compound	symmetry	case	functional	result
hexagonal GeSb<sub>4</sub>Te<sub>7</sub>	P-3m1, No. 164	-	r2SCAN+D4	average surface energy of the equilibrium crystal shape 0.24 J/m^2; area fraction of the dominant facet family in the Wulff shape 53 %; flatness of the Wulff polyhedron 2.49; elongation of the equilibrium crystal shape 1; sphericity of the equilibrium crystal shape 0.80; formation energy ΔE<sub>f</sub> for a 5 nm crystallite -0.041 eV atom⁻¹
Cu7 Ga8 Li1 O16	P1, No. 1	(-122) slab	r²SCAN	γ<sub>surf</sub> 0.98 J/m^2